Computed values

We ran DFT (PBEsol) on Y2MnSnO6 (R3) and found that its maximum local spin moment is 4.162 μ_B.